Q: What does HSE06 + SOC give for In0.4375Ga0.5625P/GaAs on GaAs(001)?
A: The conduction band lineup (GaAs measured from In0.4375Ga0.5625P) is -0.192 eV, the valence band lineup (In0.4375Ga0.5625P measured from GaAs) is -0.459 eV, the calculated Eg(In0.4375Ga0.5625P) is 1.955 eV and the calculated Eg(GaAs) is 1.304 eV.

Task: estimate the r2SCAN+rVV10 result for a film of diiridium phosphide (100) [Fm-3m] on Gd3BiO3(100) [C2/m] (remark: this method failed a lab check: work of separation).
Answer: W_sep 2.86 J m⁻²

Q: What does r2SCAN+rVV10 with HSE06 band edges give for zinc germanium nitride (010) [Pna21] grown on calcium pyrotantalate (100) [Fd-3m]?
A: The valence band lineup (ZnGeN2 measured from Ca2Ta2O7) is -0.25 eV and the conduction band lineup (ZnGeN2 measured from Ca2Ta2O7) is -0.70 eV.

Task: estimate the r2SCAN+rVV10 with HSE06 band edges result for tin selenide monolayer in contact with yttrium(0001) (remark: the sheet didn't stay whole; this method failed a lab check: a barrier's change between two contacts, against spectra).
Answer: electron barrier height 0.744 eV and hole barrier height 0.802 eV

Task: estimate the r2SCAN+rVV10 result for P4/nmm LaOCl(001) on P-6m2 WN(10-10) (remark: this method missed its lab check).
Answer: high-frequency relative permittivity ε∞ of the film normal to the interface 3.95

Q: What does r2SCAN with hybrid band edges give for a-Ga0.9Lu0.1O1.5 on a 4H-SiC substrate (remark: a learned potential made the glass; this method failed a lab check: barrier for electrons)?
A: The conduction band offset (CBO, barrier for electrons) is -0.887 eV.

Task: estimate the r2SCAN+rVV10 with HSE06 band edges result for the CaAg(010) [Cmcm]/lanthanum oxide (01-11) [P-3m1] contact (remark: this method failed a lab check: a barrier's change between two metals on one substrate).
Answer: electron barrier height 1.06 eV and hole barrier height 4.21 eV

Q: What does dielectric-dependent PBE0 give for a-Si0.9Be0.1O1.16N0.5 on a gallium nitride substrate (remark: a learned potential made the glass)?
A: The calculated energy gap of the insulator is 6.829 eV.

Task: estimate the r2SCAN+rVV10 result for a film of chromium nitride (100) [Fm-3m] on KHoS2(10-14) [R-3m].
Answer: W_sep 0.69 J m⁻², minimum interfacial distance 2.54 Å and interface dipole 0.57 eV

Q: What does r2SCAN+rVV10 with HSE06 band edges give for the dinickel silicide (001) [Pnma]/Ba2ZrS4(001) [I4/mmm] contact (remark: this method failed a lab check: a barrier's change between two metals on one substrate)?
A: The electron barrier height is -0.54 eV and the hole barrier height is 1.90 eV.

Q: What does r2SCAN+rVV10 give for a film of V3Sn(100) [Pm-3n] on TiW(100) [Fd-3m] [bcc (100)]?
A: The W_sep is 4.14 J m⁻², the minimum interfacial distance is 2.50 Å and the contact potential is -0.10 eV.

Q: What does DFT-r2SCAN give for the interface between crystalline triniobium aluminide and a-ZrO2, interfacial oxygen 2 nm⁻² (remark: a learned potential made the glass; this method failed its lab check)?
A: The eWF is 3.632 eV.

Task: estimate the dielectric-dependent PBE0 result for a-Er0.7Hf0.3O1.65 on a 3C-SiC substrate (remark: a learned potential made the glass; this method failed its lab check; 4f levels left out).
Answer: calculated energy gap of the insulator 6.021 eV

Task: estimate the r2SCAN+rVV10 result for a film of niobium diboride (10-11) [P6/mmm] on indium nitride (10-10) [P63mc].
Answer: minimum interfacial distance 1.46 Å and interface dipole -0.02 eV

Q: What does r2SCAN+rVV10 with HSE06 band edges give for BiAlO3(11-20) [R3c] grown on tantalum pentoxide (100) [C2/c]?
A: The valence band lineup (BiAlO3 measured from Ta2O5) is 0.62 eV.

Task: estimate the a dielectric-dependent hybrid + SOC result for a potassium niobate/calcium hafnate heterostructure on a (001) SrTiO3 substrate.
Answer: valence band lineup (KNbO3 measured from CaHfO3) 0.203 eV, calculated Eg(KNbO3) 2.983 eV and calculated Eg(CaHfO3) 6.712 eV

Task: estimate the DFT-r2SCAN result for B in place of Ge or Si at the interface of SiO2 on Si0.75Ge0.25(001) (1.66×10¹⁴ per cm²) (remark: an idealized interface; this method failed its lab check).
Answer: impurity segregation energy (interface minus bulk Si0.75Ge0.25) -0.43 eV

Q: What does DFT-r2SCAN give for tungsten monoboride on a F-terminated diamond(001) substrate?
A: The energy per unit interface area is -1.44 J m⁻².

Q: What does r2SCAN with HSE06 band edges give for ReB2 on GaAs(110) (remark: this method failed its lab check)?
A: The electron barrier height is 0.45 eV and the hole barrier height is 0.78 eV.

Q: What does r2SCAN+rVV10 give for Cmcm BaZnOS(010) on P42/nmc HgI2(001)?
A: The W_sep is 0.19 J m⁻², the minimum interfacial distance is 3.34 Å and the interface dipole is 0.27 eV.

Q: What does r2SCAN+rVV10 with HSE06 band edges give for KNdTe2(0001) [R-3m] grown on indium monoselenide (0001) [P-6m2] (remark: 4f levels left out)?
A: The valence band lineup (KNdTe2 measured from InSe) is 1.52 eV and the conduction band lineup (KNdTe2 measured from InSe) is 2.01 eV.

Q: What does r2SCAN+rVV10 with HSE06 band edges give for tin diselenide (0001) [P-3m1] grown on KErS2(0001) [R-3m] (remark: 4f levels left out)?
A: The valence band lineup (SnSe2 measured from KErS2) is -0.79 eV and the conduction band lineup (SnSe2 measured from KErS2) is -2.72 eV.

Q: What does r2SCAN+rVV10 with HSE06 band edges give for strontium cyanamide (01-12) [R-3m] grown on Ba3P2O8(0001) [R-3m]?
A: The valence band lineup (SrCN2 measured from Ba3P2O8) is 1.47 eV and the conduction band lineup (SrCN2 measured from Ba3P2O8) is -1.18 eV.

Q: What does r2SCAN+rVV10 give for the interface between Cu3Au(111) and lanthanum oxyorthosilicate (−101) (X1 oxyorthosilicate type)?
A: The interface distance d_int is 1.96 Å.